{"formula": "YPt₂Sn", "sg": "Fm3̄m, No. 225", "xc": "PET-MAD-S 1.6 (machine-learned potential)", "E_form [eV/atom]": -0.93}